DFT results

| Crystal | Theory | Lowest optical phonon at the zone centre (negative if imaginary) [cm⁻¹] |
|---|---|---|
| CdI2-type SnSe2 | r2SCAN+D3(BJ) | 122.6 |